Calculations on the band of the antisymmetric deformation of CH3 bonded to Si (6 modes per cell) at the reacting site before the step O-SiMe3* + Al2Me6 → O-Al2Me5* + SiMe4 (earlier: SiMe3(NMe2) binds at O-H and loses NMe2 as HNMe2) on hydroxylated α-cristobalite SiO<sub>2</sub>(101) (single silanols, 4.9 OH/nm²) (cell covering 1.6 square nanometres) with rev-vdW-DF2 (remark: not checked against measurements) yield an out-of-plane IR intensity per cell of 11 km/mol.
With rev-vdW-DF2, we obtain for the band of the umbrella of SiH3 bonded to C (one mode per cell) at the reacting site after the step Si2H6(g) → SiH3* + SiH3* (at the two atoms of one dimer (bare Si and bare C)) on otherwise H-passivated Si(001)-(2×1) surface (cell covering 2.4 square nanometres) (remark: not checked against measurements; the product may have lower forms) an out-of-plane IR intensity per cell of 49 km/mol.
With PBEsol, we obtain for the band of the Hf-N stretch of NH2 bonded to Hf (the lower in wavenumber of 2 such; one mode per cell) at the reacting site before the step N-HfCl(NH2)2* + NH3 → N-Hf(NH2)3* + HCl (earlier: HfCl4 binds at N-H and loses Cl as HCl, then NH3 replaces the grafted group's Cl with NH2, releasing HCl (twice)) on (0001) face of beta-Si<sub>3</sub>N<sub>4</sub> carrying 6.0 NH<sub>2</sub> sites and 6.0 NH sites per nm² (cell covering 1.5 square nanometres) (remark: not checked against measurements; less sure, as it couples to atoms that were held; rough, from few k-points) an IR intensity per cell summed over both in-plane directions of 290 km/mol.
With rev-vdW-DF2, we obtain for the band of the Mo-O stretch of O bonded to C and three Mo (the higher in wavenumber of 2 such; one mode per cell) at the reacting site before the step OMe* → O* + CH3* (earlier: OMe is adsorbed alone) on Mo(110) (clean) (cell covering 1.1 square nanometres) (remark: not checked against measurements) an out-of-plane IR intensity per cell of 0.0 km/mol.